Compound	Symmetry	System	Functional	Remark	Result
H-terminated diamond(111) surface, one H atom per outermost C atom	-	O atom (in OH; bonded to H, and to C of the surface) of reacted atomic O (turned into OH (with H from the slab, on C)), surface concentration Γ = 1.14 nm⁻²	r²SCAN ΔSCF on r²SCAN+rVV10 geometries	not checked against measurements; other products may be lower	O 1s binding energy shift relative to O bonded to 2 H in gas-phase H2O -3.45 eV; O 1s CLS in the initial-state approximation, relative to O bonded to 2 H in an isolated H2O molecule -0.38 eV; core-hole screening part of the O 1s CLS relative to O coordinated to 2 H in an isolated H2O molecule -3.07 eV
cubic BN	F-43m	iron interstitial defect (Fe_i), charge state -1, 1 unpaired electron	DFT-r2SCAN	-	minimum principal value of the onsite force-constant tensor Φii of the iron atom 30.6 eV/Å²; middle eigenvalue of the on-site force-constant matrix of Fe 36.3 eV/Å²; on-site force constant of Fe along the stiffest direction 74.5 eV/Å²